First-principles data

## reaction ScCp2Cl* + H* → ScCpCl* + CpH* on Al/Sc-terminated Al3Sc(111) precovered with 10.3 H per nm², surface cell area 2.03 nm²
rev-vdW-DF2 results
remark: this method missed its lab check on clean surfaces' barriers; only an estimate, as no saddle converged
ETS − EIS, with the reactants adsorbed separately as the initial state: 1.51 eV

## the reaction ScCp2* + H* → Sc(Cp)* + CpH* on Sc/Si-terminated ScSi(010) (axes c < a < b)
r²SCAN+rVV10//rev-vdW-DF2 results
remark: the same calculation in rev-vdW-DF2 missed its lab check; the path's real top is probably higher; only an estimate, as no saddle converged
ETS − EIS, with the reactants adsorbed separately as the initial state: 2.57 eV

## reaction Ir(CH2CHCHCH2)(Cp)* + O* → Ir(CH2CHCCH2)(Cp)* + OH* on Ir(211) precovered with 7.7 O per nm², surface cell area 1.82 nm²
r²SCAN+rVV10//rev-vdW-DF2 results
remark: the same calculation in rev-vdW-DF2 missed its lab check on clean surfaces' barriers
ETS − EIS, with the reactants adsorbed separately as the initial state: 1.23 eV

## elementary step TiCl* + H* ⟶ Ti* + HCl* on Si/Ti-terminated Ti₅Si₃(0001)
rev-vdW-DF2 results
remark: this method missed its lab check; the program warned about an electronic state; the path's real top is probably higher; probably too high; only an estimate, as no saddle converged
ETS − EIS, with the reactants adsorbed separately as the initial state: 3.45 eV

## surface reaction C₂H₂(ads) + O(ads) → CHC(ads) + OH(ads) on Rh(100)
RPBE//rev-vdW-DF2 results
ETS − EIS, with the reactants adsorbed separately as the initial state: 1.29 eV

## elementary step MoOCl₃* + H* ⟶ MoOCl₂* + HCl* on H-precovered Mo(110) at 10.7 H per nm², surface cell area 1.12 nm²
optB88-vdW//rev-vdW-DF2 results
remark: the same calculation in rev-vdW-DF2 missed its lab check on clean surfaces' barriers; it may split as it lands; the barrier may be too high, as the path starts above the reactants' lowest state; the path's real top is probably higher; only an estimate, as no saddle converged
ETS − EIS, with the reactants adsorbed separately as the initial state: 2.30 eV

## reaction RuCl₄* + H* → RuCl₃* + HCl* on Al-terminated RuAl(100) precovered with 16.7 H per nm², surface cell area 1.07 nm²
rev-vdW-DF2 results
remark: this method missed its lab check on clean surfaces' barriers; the layer rearranges into a higher form than its reference, and a lower one may exist; it may split as it lands; the barrier may be too high, as the path starts above the reactants' lowest state; only an estimate, as no saddle converged; further bonds break past the saddle
ETS − EIS, with the reactants adsorbed separately as the initial state: 4.09 eV

## Langmuir–Hinshelwood reaction between Si₃H₈* and Br* giving SiH₃SiH₂SiH₂* and HBr* on Si-terminated HfSi(210) (axis convention b < c < a)
r²SCAN+rVV10//rev-vdW-DF2 results
remark: the same calculation in rev-vdW-DF2 missed its lab check; an adsorbate has partly split; close to its periodic image, so may depend on the cell's size; a much lower path may exist; the path's real top is probably higher; only an estimate, as no saddle converged
ETS − EIS, with the reactants adsorbed separately as the initial state: 2.86 eV

## reaction Hf(CH3)2Cp2* + H* → Hf(CH3)2(Cp)* + CpH* on Hf/N-terminated HfN(100)
RPBE//rev-vdW-DF2 results
remark: an adsorbed state has a lower form, perhaps behind a barrier; the saddle is only one stage's, and another may be higher; a lower minimum lies just before the saddle; DFT didn't follow the whole path
ETS − EIS, with the reactants adsorbed separately as the initial state: 2.69 eV

## reaction Ru(cymene)(chd)* + O* → Ru(cyclo[C(CH(CH3)2)CHCHC(CH2)CHCH])(chd)* + OH* on Ru(0001) precovered with 7.5 O per nm², 1.59 nm² cell, chd: 1,3-cyclohexadiene, cymene: p-cymene
optB88-vdW//rev-vdW-DF2 results
remark: the same calculation in rev-vdW-DF2 missed its lab check on clean surfaces' barriers; includes a transfer of charge that depends on the cell, and is probably overstated
ETS − EIS, with the reactants adsorbed separately as the initial state: 1.60 eV

## step Al(CH₃)₃F* + ZrF₃* → Al(CH₃)₂F* + Zr(CH₃)F₃* on ZrAl₃(110) (D0_23 structure, Al-terminated)
optB88-vdW//rev-vdW-DF2 results
remark: the same calculation in rev-vdW-DF2 missed its lab check; the saddle is only one stage's, and another may be higher; DFT didn't follow the whole path
ETS − EIS, with the reactants adsorbed separately as the initial state: 0.35 eV

## surface reaction CH₂CH₂I(ads) + O(ads) → CH₂ICH(ads) + OH(ads) on W(110)
optB88-vdW//rev-vdW-DF2 results
remark: the same calculation in rev-vdW-DF2 missed its lab check; the path's real top is probably higher; only an estimate, as no saddle converged; the top lies below the separated reactants or products
ETS − EIS, with the reactants adsorbed separately as the initial state: 0.66 eV